DFT results

| crystal | symmetry | theory | V/N [A^3/atom] |
|---|---|---|---|
| ordered TaAs₁.₅P₀.₅ | Cm | PBEsol | 17 |